Simulation summary

At the a photodiode's simulation (drift-diffusion, with HSE06's gap and AMSET on r²SCAN's bands) level, Y₃O₃N (#166) (wavelength: 266, thickness: 1000, diameter: 30, bias: 2, gap: HSE06, bands: semilocal) shows a photodiode cut-off frequency of 11.71 GHz, a quantum efficiency η at λ = 266 nm of 100 %, a product of 3 dB bandwidth and QE of 11.71 GHz and a saturation photocurrent density of 1686.2 A/cm².